DFT results

When the aqueous cleavage of the Si-Ge bond of Si(GeH3)(OH)2-GeH3 (a cluster model of SiGe) by HF2⁻ with NH4⁺ (3 further explicit waters, etchant at 1 mol/L, its parts already together, associative path) is calculated with PBE0-D3(BJ)/SMD//B3LYP-D4 (remark: this method missed its lab check; the change with temperature is unreliable; ωB97M-V's barriers for Ge and SiGe are far above those from measured etch rates), the log10 of the Eyring rate per bond in s⁻¹ (80 °C, 1 mol/L of preassociated etchant) is 4.5.
When the reaction HF(g) → HF(surface, split or whole) on HF-treated TiO$_{2}$ anatase (101) (bare before treatment, 3.4 HF/nm² adsorbed) (1.16 nm² cell) is calculated with rev-vdW-DF2//r²SCAN+rVV10 (remark: not checked against measurements; a rebuilt layer, which a real surface needn't reach), the mean reaction energy (from zero up to this coverage) is -1.16 eV and the mean reaction energy (from 2.6 per nm² up to this coverage) is -1.23 eV.
When the point defect P$_\text{i}$ in CuAl$_{2}$ in I4/mcm is calculated with r²SCAN + defect scattering theory (remark: not checked against measurements), the residual resistivity in the dilute limit (averaged over directions) is 10.3 μΩ cm per at.%, the residual resistivity in the dilute limit (along a) is 10.1 μΩ cm per at.% and the residual resistivity in the dilute limit (along c) is 10.8 μΩ cm per at.%.
We ran DFT (r2SCAN) on a near-interface H interstitial at Al$_{2}$O$_{3}$ on GaN(0001) (2.0 Å into the amorphous Al2O3 from interface 2, the N face, (000-1), of GaN against Al2O3, bonded to 1 O at charge +1, bonded to 2 Al at charge -1) (remark: one site in one model; one charge is only metastable; the same calculation in HSE06 missed its lab check) and found that its transition level above valence band of GaN (+1/0) is 3.36 eV.
We ran rev-vdW-DF2//r²SCAN+rVV10 on the reaction 1/2 I2(g) → I(surface) on initially bare Ag(111), after adsorbing 10.4 I per nm² (0.86 nm² cell) (remark: r2SCAN+rVV10 missed its lab check; a rebuilt layer, which a real surface needn't reach) and found that its mean reaction energy (from zero up to this coverage) is -1.00 eV and its mean reaction energy (from 7.0 per nm² up to this coverage) is -0.69 eV.
When the gas-phase reaction TaEtF4 → TaHF4 + C2H4 is calculated with ωB97M-V//PBE0-D3(BJ) (remark: not checked against measurements), the reaction enthalpy at 298 K is 139.1 kJ/mol, the Gibbs energy of reaction at 298 K and 1 bar is 96 kJ/mol, the Gibbs energy of reaction at 500 K and 1 bar is 65 kJ/mol and the Gibbs energy of reaction at 700 K and 1 bar is 35 kJ/mol.
We ran ωB97X-D3(BJ) on gaseous GeHMeCl⁺ (singlet, cation of: chlorohydrido(methyl)germanium) and found that its Hirshfeld charge on the Ge atom is 0.74 e, its Hirshfeld charge on the lone H on the central Ge is 0.04 e, its Hirshfeld charge on the methyl ligand is 0.16 e and its Hirshfeld charge on the Cl atom is 0.05 e.
We ran transition-state theory on optB88-vdW//r²SCAN+rVV10 on the reaction MoCp2H2 → MoH2(C5H5)* + C5H5* (MoCp2H2 = bis(cyclopentadienyl)dihydridomolybdenum) at a full inhibitor layer of aniline (bound by aniline → C6H6N* + ½ H2; 4.5 per nm²) on bare TiN(100) (1.78 nm² cell, gas at 10 Pa) (remark: not checked against measurements; from a constrained structure, not a true saddle; its electronic state is in doubt; the inhibitors move aside, over an unknown barrier; with estimated vibrations) and found that its Arrhenius activation energy of the reaction from the adsorbed state (250 °C) is 4.36 eV and its log10 of the rate constant of the reaction from the adsorbed state in s⁻¹ (250 °C) is -29.7.
When interstitial H in amorphous In-Ga oxide (In:Ga = 3:1) (180-atom sample no. 4, Fermi level at the conduction band minimum, against ½H2) is calculated with DD-PBE0 (remark: a learned potential made the glass; the activation energy is too high, to judge by measurements), the lowest formation energy plus long-range migration barrier (charge +1) is 0.28 eV.
We ran r²SCAN-D4//PBE0-D3(BJ) on the gas-phase reaction SiCl3OC(CH3)(CHC(CH3)(O)) → SiCl3OC(CH3)(CHCO) + CH3 (remark: not checked against measurements) and found that its reaction enthalpy at 298 K is 348.1 kJ/mol.
When a W atom (bonded to 1 O at 2.08 Å and 9 W at 2.58 to 3.21 Å; in the electrode's outer plane) in a stack of W(110)/a-Al$_{2}$O$_{3}$/W(110) MIM structure with 6.2 added oxygen atoms per nm² is calculated with r²SCAN ΔSCF (remark: atoms' shifts narrowly missed their lab check; one small model of the interface; the stack has a lower, rebuilt form), the core-level W 4f7/2 binding energy (from the Fermi level, calibrated to one measured line) is 30.91 eV and the core-level W 4f binding-energy shift (relative to the mean line inside the electrode) is -0.20 eV.
We ran transition-state theory with Eckart tunneling on PBE0-D3(BJ)//ωB97X-D3(BJ) (ωB97X-V for some structures) on the gas-phase reaction MoOF4 + SiH3NHSiH3 → MoO(N(SiH3)2)F3 + HF (second reactant: a molecular model of an imide bridge; surface modeled: silicon nitride) (remark: not checked against measurements) and found that its log10 of the rate constant in cm³ molecule⁻¹ s⁻¹ (100 °C, high-pressure limit) is -21.5, its log10 of the rate constant in cm³ molecule⁻¹ s⁻¹ (200 °C, high-pressure limit) is -20.2, its log10 of the rate constant in cm³ molecule⁻¹ s⁻¹ (300 °C, high-pressure limit) is -19.3 and its log10 of the rate constant in cm³ molecule⁻¹ s⁻¹ (400 °C, high-pressure limit) is -18.7.
We ran HSE06 ΔSCF on an Al atom (bonded to 4 O at 1.72 to 1.80 Å; 1.5 Å into the amorphous Al2O3 from the interface) in a stack of Al2O3 on In0.5Ga0.5As(110) (remark: atoms' shifts narrowly missed their lab check; one small model of the interface; the alloy is an ordered stand-in; the frozen core made Al's shifts 12% off in test molecules) and found that its core-level Al 2p binding-energy shift (relative to the mean line inside the amorphous Al2O3) is -0.71 eV.
We ran one-shot HSE06 on r²SCAN+rVV10 orbitals and geometries on a free-standing (112) slab of tetragonal (P42/nmc) Hf$_{0.5}$Zr$_{0.5}$O$_{2}$ with 10 cation layers (indexed on a 3.6 × 3.6 × 5.2 Å cell, Hf and Zr in alternate planes, bare) (remark: not checked against measurements; it may have no barrier to the lower form; only metastable; the k-mesh can miss a band edge) and found that its ionisation energy (mean of both faces) is 7.28 eV, its electron affinity (mean of both faces) is 1.96 eV and its calculated band gap (counting any surface states) is 5.32 eV.
We ran r²SCAN+rVV10 on a free-standing (10-10) film of 6 cation layers cut from wurtzite (P63mc) ZnO (2×1 cell, with 1 × (3 O replaced by 2 N) on each face per 34 Å² cell) (remark: not checked against measurements) and found that its surface stress along the cell's 6.46 Å edge (positive if tensile) is -4.05 N/m, its surface stress perpendicular to the cell's 6.46 Å edge (positive if tensile) is -1.80 N/m and its magnitude of the shear surface stress along the cell's 6.46 Å edge is 0.00 N/m.
When gaseous SiCl4(PMe3)⁻ (doublet, anion of: tetrachloro(trimethylphosphine)silicon) is calculated with ωB97X-D3(BJ), the zero-point energy is 3.275 eV.